r²SCAN on r²SCAN+rVV10 geometries predicts that a surface Cl atom (bonded to Si, and to C of the adsorbate; 0.1 Å above the adsorbate-free surface's top heavy atom) beside intact adsorbed CH2 on Si(100)-(2×1), with one Cl on each dimer atom (coverage 0.85 per nm²) (remark: at best metastable, as a reacted form is lower) has a Bader atomic charge q(Cl) in the electronic ground state of -0.37 e and a Bader charge of Cl with the core hole (hole charge included) of 0.13 e.